Calculated properties

| Formula | Space group | Functional | Result | expt. |
|---|---|---|---|---|
| ErCl3 | R32 | vdW-DF3-opt2 | density ρ 4.04 g/cm³; energy above the convex hull of competing phases 34 meV per atom | ErCl3 (C2/m): density 3.77 g/cm³ |
| Ga2Co3La | P6/mmm, hexagonal | r²SCAN | largest atom-resolved magnetic moment 1.44 Bohr magnetons; magnetic polarization J 0.00 T; magnitude of the spin polarization at the Fermi level 0.0 %; FM stabilisation energy against the most favourable competing order -23 meV per magnetic atom | - |
| Co4H | P63/mmc, hexagonal | r²SCAN | largest atom-resolved magnetic moment 2.01 Bohr magnetons; magnetic polarization J 1.77 T; magnitude of the spin polarization at the Fermi level 71 %; FM stabilisation energy against the most favourable competing order 129 meV per magnetic atom | - |
| FePbBaO3Br | P4/nmm, tetragonal | a learned potential, which relaxed it where DFT didn't | volume after relaxation with a machine-learning potential only 17.29 Å3/atom; E_form (relaxed and evaluated with an ML potential) -1.915 eV atom⁻¹; energy relative to competing phases after MLIP-only relaxation 68 meV per atom | - |
| vanadium tribromide | Ama2, orthorhombic | r²SCAN+U+rVV10 | ΔE_f -0.99 eV atom⁻¹ | VBr3 (R-3): formation enthalpy -433.5 kJ/mol, or -1.123 eV/atom (298 K) |
| MgBe2P2O8 | C2, monoclinic | r²SCAN+U | net spin moment 0.00 μB/atom | - |
| Au2RbBr7 | C2, monoclinic | r²SCAN+rVV10 | net spin moment 0.00 μB/atom | - |
| Co2Sr2O5 | Ima2, orthorhombic | r²SCAN | density ρ 5.30 g/cm³; energy above the convex hull of competing phases 38 meV per atom; cohesive energy E_c 5.13 eV atom⁻¹; DOS at the Fermi level 0.19 per eV per atom | - |